First-principles data

Task: estimate the r2SCAN+U result for GeO2 (I41/amd) (no spin).
Answer: density 5.60 g/cm³
In experiments on GeO2 (phase not stated), the density is 4.25 g/cm³.

Q: What does r2SCAN+U give for Mg2(BO3)F (#33)?
A: The density is 3.13 g/cm³.

Task: estimate the r2SCAN+rVV10 result for Zn3MnTe4 (#215).
Answer: density 5.47 g/cm³, energy above competing phases 15 meV/atom and cohesive energy 2.84 eV/atom

Q: What does PBE give for CsCl-type TaW?
A: The density is 17.78 g/cm³, the energy above competing phases is -32 meV/atom, the cohesive energy is 8.36 eV/atom and the states at Fermi level is 0.80 per eV per atom.

Task: estimate the r2SCAN result for Mn2RhBe3 (#194).
Answer: density 6.01 g/cm³, cohesive energy 4.23 eV/atom and states at Fermi level 0.353 per eV per atom

Task: estimate the r2SCAN result for Li4HgNiO4 (R-3m).
Answer: density 4.96 g/cm³, energy above competing phases 123 meV/atom and cohesive energy 3.75 eV/atom

Task: estimate the PBE result for Hf4V2O11 (#12).
Answer: density 7.29 g/cm³, energy above competing phases 85 meV/atom and cohesive energy 7.19 eV/atom

Q: What does r2SCAN+rVV10 give for cubic cesium tin trichloride?
A: The density is 3.53 g/cm³, the energy above competing phases is 27 meV/atom and the cohesive energy is 3.33 eV/atom.
When CsSnCl3 (monoclinic, P21/c) is measured, the density is 3.46 g/cm³ (single crystal, X-ray density).

Q: What does r2SCAN+U+rVV10 give for RbVWBr6 (#156)?
A: The density is 4.43 g/cm³.

Task: estimate the r2SCAN result for ScCo2Al (#225).
Answer: density 5.99 g/cm³, cohesive energy 4.69 eV/atom and states at Fermi level 0.302 per eV per atom

Q: What does r2SCAN give for Cu2VO4 (#141)?
A: The density is 5.13 g/cm³, the energy above competing phases is -5 meV/atom, the cohesive energy is 5.00 eV/atom and the states at Fermi level is 0.24 per eV per atom.

Q: What does r2SCAN give for Gd2PtSb2 (#186)?
A: The density is 9.61 g/cm³, the energy above competing phases is 62 meV/atom, the cohesive energy is 5.02 eV/atom and the states at Fermi level is 0.05 per eV per atom.